Within DFT (PBE), CoNiAl (I4mm) (+3% uniaxial strain along [110]) is found to have an avg. transverse strain εT of -0.886 %.

Within DFT (PBE), Si7C (P3m1) (+0.8% uniaxial strain along [11-20]) is found to have an avg. transverse strain εT of -0.179 %.

Within DFT (r2SCAN), ordered Cd0.75Hg0.25S (P3m1) (-2% uniaxial strain along [11-20]) is found to have an avg. transverse strain εT of 0.722 %.

trigonal Te (+2% uniaxial strain along [1-100]) was studied in PBE+D3(BJ), where its avg. transverse strain εT equals -0.524 %.